{"compound": "polar orthorhombic (Pca21) Hf0.5Zr0.5O2 with Y on 6.25% of the cation sites and Ta on 6.25% of the cation sites", "system": "stress-free, one quasi-random Hf14Zr14Y2Ta2O64 cell", "method": "r2SCAN+rVV10", "remark": "not checked against measurements", "a-axis length [angstrom]": 5.255, "cell length b [angstrom]": 5.050, "unit-cell dimension along the c axis [angstrom]": 5.073}
{"compound": "vacuum-separated ZrO2 (100) slab containing 6 cation layers and constructed from the monoclinic structure (space group P21/c)", "system": "NH3 coverage of 1 per 28 Å² on each side", "method": "HSE06 on r2SCAN+rVV10 geometries", "remark": "not checked against measurements; sensitive to the arrangement of H; the k-mesh can miss a band edge", "mean electron affinity χ of the two faces, referenced to the bulk conduction band minimum [eV]": 1.33}
{"compound": "gaseous TaF5(CO)", "system": "name: carbonylpentafluorotantalum", "method": "ωB97M-V//ωB97X-D3(BJ)", "proportion of F 2p character in the vertically ionised molecular orbital [%]": 100, "RMS radius of the vertically ionized orbital [angstrom]": 2.0}
{"compound": "tetragonal (P42/nmc) HfO2 with Ni on 9.38% of the cation sites and compensating vacancies on 4.69% of the O sites", "system": "stress-free, one quasi-random Hf29Ni3O61 cell", "method": "r2SCAN+rVV10", "remark": "the tetragonal cell is distorted, and is tetragonal only on average", "effective coordination number of nickel": 5.0, "average bond length lav of Ni [angstrom]": 2.070, "effective coordination number of hafnium": 6.8, "average bond length lav of Hf [angstrom]": 2.134, "effective coordination number of oxygen": 3.5, "average bond length lav of O [angstrom]": 2.132}
{"compound": "the transition state of the gas-phase silylation TiI4 + SiH4 → Ti(SiH3)I3 + HI", "system": "singlet path", "method": "ωB97X-D3(BJ)", "r(H–I) for the bond being formed [angstrom]": 1.65, "Mayer's bond order for the nascent hydrogen-iodine bond": 0.76}
{"compound": "clean Ru(0001)", "system": "reaction Hf(NMe2)4 → Hf(NMe2)3* + NMe2* (Hf(NMe2)4 = tetrakis(dimethylamido)hafnium) at a full inhibitor layer of acetylacetone (enol) (bound by Hacac → C5H7O2* + ½ H2; 2.5 per nm²), simulation cell cross-section 1.57 nm²", "method": "rev-vdW-DF2//r2SCAN+rVV10", "remark": "not checked against measurements; other bonds change too; the inhibitors move aside, over an unknown barrier", "reaction energy with the products still adsorbed, referenced to the separated reactants [eV]": -0.95}
{"compound": "amorphous In-Ga-Zn oxide (In:Ga:Zn = 2:1:2)", "system": "Ga atom (bonded to 4 O at 1.78 to 1.90 Å), defect-free, quenched sample 2", "method": "r²SCAN", "remark": "such values missed their lab check; a learned potential made the glass", "⁷¹Ga quadrupole coupling C_Q (eQV_zz/h) [MHz]": -23.4, "quadrupole asymmetry parameter η": 0.61}
{"compound": "a single Rh adatom on bare AlN(10-10)", "system": "unreacted with the surface", "method": "PBEsol", "remark": "the same calculation in r2SCAN+rVV10 missed its lab check", "atomic binding energy to the surface, referenced to the atom in vacuum (positive if bound) [eV]": 4.08}
{"compound": "the gas-phase dissociative electron attachment e⁻ + SiMe2(OMe) → SiMe2 + OCH3⁻", "method": "B2GP-PLYP-D3(BJ)//ωB97X-D3(BJ)", "remark": "not checked against measurements", "thermodynamic threshold energy at 0 K [eV]": 2.33}
{"compound": "cyclo[CH(O)CHCHCHCHCH] adsorbed on Ir(211)", "method": "rev-vdW-DF2", "adsorbate net charge from Bader charge analysis [e]": -0.44, "adsorbate-induced work function change, one adsorbate per 1.09 nm² [eV]": -0.92, "highest adsorbate normal-mode frequency (harmonic approximation) [cm-1]": 3087}
{"compound": "amorphous phase of In-Ga-Zn-O with 2:1:3 cation stoichiometry", "system": "In atom (neighbours O at 2.09, 2.11, 2.11, 2.14 and 2.22 Å; nearest metal Zn at 3.15 Å; 2.44 Å from the defect) at an O vacancy (charge +1; the missing O was bonded to 2 In, 1 Ga and 1 Zn; nearest metals In at 2.4 Å, In at 2.4 Å, Zn at 2.5 Å, Ga at 2.7 Å and Ga at 3.2 Å)", "method": "LAK on r2SCAN geometries", "remark": "a learned potential made the glass; it may ionize in a larger cell; this form is never the stable one in HSE06", "s-orbital spin population in the atom's PAW sphere [electrons]": 0.006, "l = 1 projected spin population in the atom's PAW augmentation sphere [electrons]": 0.004, "on-site d spin population (PAW sphere) [electrons]": 0.001}
{"compound": "zinc-blende carborundum", "system": "substitutional Cr impurity at the Si site, q = +2", "method": "r²SCAN", "nearest-neighbor Cr–C distance (4 C atoms) [angstrom]": 1.86, "force constant k of the Cr–C stretch (4 nearest C atoms) [eV/Å²]": 13.2}
{"compound": "breaking of the Cl–Si bond of surface-bound SiCl, giving Cl* and Si*, on Rh(211) predosed to 23.4 Si per nm²", "system": "cell cross-section 1.07 nm^2", "method": "r2SCAN+rVV10//rev-vdW-DF2", "remark": "the same calculation in rev-vdW-DF2 missed its lab check on clean surfaces' barriers; the surface itself rearranges; the layer rearranges into a lower form than its reference; an adsorbed state may be short-lived; the layer has a lower arrangement that the search missed; the barrier may be far too high, as the path may not begin at the reactant's lowest pose; counts from the reactant's rearranged layer; the top may be too high, as its layer is in a higher form than the reactant's; only an estimate, as no saddle converged; the slab's lower magnetic state isn't used", "forward activation barrier from the adsorbed reactant [eV]": 0.77}
{"compound": "indium gallium oxide (amorphous, 1 In per 1 Ga)", "system": "In atom (with a share of the trapped electrons; neighbours O at 2.15 and 2.26 Å; nearest metal Ga at 2.87 Å; 3.63 Å from the defect) at an O vacancy holding one H (charge -1; as H on metal; the missing O was bonded to 3 In; nearest metals In at 1.6 Å, In at 2.1 Å, Ga at 3.1 Å, In at 3.5 Å and In at 3.6 Å)", "method": "LAK ΔSCF on r2SCAN geometries", "remark": "not checked against measurements; a learned potential made the glass; it may ionize in a larger cell; metals trap two of the electrons, and in HSE06 such forms are almost never as stable as charge +1; without the cell's charged background, about 0.2 eV higher per unit of positive charge", "ΔBE(In 3d) relative to the In mean in the defect-free film [eV]": -0.77}
{"compound": "gas-phase dissociative ionization e⁻ + BeMe → Be + CH3⁺ + 2 e⁻", "method": "B2GP-PLYP-D3(BJ)//ωB97X-D3(BJ)", "remark": "not checked against measurements", "thermodynamic threshold energy at 0 K [eV]": 12.01}
{"compound": "gas-phase electron-impact dissociative ionization CF3SO3H + e⁻ → CF3SO3⁺ (rearranged) + H + 2e⁻", "system": "parent molecule: trifluoromethanesulfonic acid", "method": "CCSD(T)//ωB97X-D3(BJ)", "remark": "not checked against measurements", "thermodynamic threshold energy at 0 K [eV]": 13.17}
{"compound": "the aqueous conversion of [Ga(NH3)2(OH)(H2O)3]²⁺ (octahedral, singlet) to [Ga(NH3)2(OH)(H2O)]²⁺ (tetrahedral, singlet)", "system": "balanced by liquid water", "method": "LC-ωPBE-D3(BJ)/SMD//B3LYP-D4 with no outer waters", "remark": "not checked against measurements", "standard Gibbs free energy change at 25 °C [kJ/mol]": 4.0}
{"compound": "LiPd", "space_group": "P-6m2", "method": "PBEsol + Boltzmann transport", "remark": "the same calculation in r2SCAN missed its lab check", "electron-phonon resistivity at 673 K along [100] [μΩ cm]": 5.87, "phonon-limited electrical resistivity along c at 673 K [μΩ cm]": 22.3, "directionally averaged electron-phonon resistivity at 673 K [μΩ cm]": 7.79}
{"compound": "gas-phase dissociation Co(CO)2(NO)(NCMe)⁺ → Co(CO)2(NCMe) + NO⁺", "system": "NCMe: acetonitrile", "method": "ωB97M-V//ωB97X-D3(BJ)", "remark": "not checked against measurements; spin-contaminated", "dissociation energy at 0 K [eV]": 4.63}
{"compound": "structurally distorted (100)-oriented cubic TaN with a bare surface", "system": "surface Ta atom (bonded to 5 N, and to O of the adsorbate; 0.6 Å below the adsorbate-free surface's top heavy atom) beside intact adsorbed iPrOH, adsorbed at an areal density of 0.65/nm²", "method": "r2SCAN ΔSCF on r2SCAN+rVV10 geometries", "remark": "its lab check passed, but had no case like this; the thin slab distorts; the surface is metastable, as it has a lower form; the slab is probably too thin, so it may be 0.4 eV off", "Ta 4f7/2 binding energy shift relative to the substrate peak [eV]": -0.08, "initial-state contribution to the Ta 4f7/2 core-level shift relative to the substrate peak [eV]": -0.21, "core-hole screening contribution to the Ta 4f7/2 BE shift relative to the substrate signal [eV]": 0.13}
{"compound": "a-InGaZnO4 cooled at a rate of 270 × 10¹² K/s", "system": "hydroxyl's O at interstitial H (charge -1; with two electrons trapped on metals)", "method": "LAK ΔSCF on r2SCAN geometries", "remark": "a learned potential made the glass; without the cell's charged background, about 0.2 eV higher per unit of positive charge; some sites may ionize in a larger cell; some sites aren't minima in HSE06; most sites include a lasting rearrangement of the glass; most sites are probably less stable than at charge +1", "site-averaged oxygen 1s core-electron binding energy shift (ΔCEBE) for the 3 sites bonded to 1 indium and 1 gallium atoms, relative to the oxygen mean in the defect-free film [eV]": 1.83, "O 1s core-level shift (CLS) averaged over the 4 sites with 1 In, 1 Ga and 1 Zn as bonded neighbours, referenced to the mean O binding energy in the defect-free film [eV]": 1.68, "site-averaged oxygen 1s core-electron binding energy shift (ΔCEBE) for the 4 sites bonded to 1 indium and 2 zinc atoms, relative to the oxygen mean in the defect-free film [eV]": 1.25}
{"compound": "Ag segregated at the Σ9 (221)[1-10] symmetric tilt grain boundary in bcc Mo", "system": "solute coverage of one atom per 0.89 nm²", "method": "r²SCAN", "remark": "only its sign was checked against measurements", "Rice-Wang strengthening energy per solute atom (positive = strengthening, negative = embrittling), solute in its most stable site on either fracture surface [eV]": -1.39, "change in the Griffith work of interfacial separation due to the solute (most stable site on either fracture surface) [J/m²]": -0.25}
{"compound": "gaseous AlH2(nPr)", "system": "name: dihydrido(propyl)aluminium", "method": "binary-encounter-Bethe (BEB) theory on Hartree-Fock orbitals with an ωB97M-V threshold", "remark": "not checked against measurements", "rate coefficient for ionization by electron impact (Maxwell–Boltzmann distribution, k_BT_e = 2 eV) [m³/s]": 2.9e-16, "rate coefficient for ionization by electron impact (Maxwell–Boltzmann distribution, k_BT_e = 3 eV) [m³/s]": 2.5e-15, "rate coefficient for ionization by electron impact (Maxwell–Boltzmann distribution, k_BT_e = 5 eV) [m³/s]": 1.7e-14, "rate coefficient for ionization by electron impact (Maxwell–Boltzmann distribution, k_BT_e = 10 eV) [m³/s]": 8.7e-14}
{"compound": "gaseous InCl3(CO)", "system": "name: carbonyltrichloroindium", "method": "ωB97X-D3(BJ)", "Hirshfeld charge of the indium atom [e]": 0.58, "partial charge per Cl atom (Hirshfeld) [e]": -0.25, "Hirshfeld charge of the carbonyl ligand [e]": 0.16}